Task: estimate the PBE0@PBE result for ZrSiO4 (I41/amd).
Answer: calculated minimum direct energy gap 7.975 eV

Task: estimate the GLLB-SC result for Hf3Si3N8 (R3) (on the lattice of Ge3Si3N8).
Answer: calculated minimum direct energy gap 3.951 eV

Experimentally, W (Im-3m) has a bulk modulus of 310 GPa (soft).
Task: estimate the WC result for W.
Answer: K$_0$ 322 GPa

Task: estimate the r2SCAN result for NiSnC$_2$O$_6$ (R$\bar{3}$).
Answer: largest on-site spin moment 1.720 μB

Task: estimate the PW91 result for Cu$_2$Ni$_3$Co$_2$ (R3m) ((0001) biaxial strain, ε = -3%).
Answer: DOS near E$_F$ (about ±0.2 eV) 0.945 states/eV per atom, spin polarisation in the vicinity of the Fermi level -62.31 % and largest on-site spin moment 1.718 μB

Task: estimate the LAK result for Sn$_2$LaKO$_6$ (P4/mmm).
Answer: CBM effective mass 0.27 m₀

Q: What does PBE+D3(BJ) give for Sn$_4$S$_5$Se$_3$ (Cm) (Cm ordered phase, 50% dissimilar pairs)?
A: The density is 5.064 g/cc, the average nearest-neighbor distance ⟨d$_{NN}$⟩ is 2.621 Å, the a-axis length is 24.56 Å, the unit-cell edge length b is 3.734 Å, the cell parameter along the c axis is 6.451 Å and the cell angle beta (conventional cell) is 104.8 deg.

Q: What does r2SCAN give for Ru$_4$GeSi$_3$ (R3) (under uniaxial strain of -1.2% in the [0001] direction)?
A: The calculated minimum direct energy gap is 0.366 eV.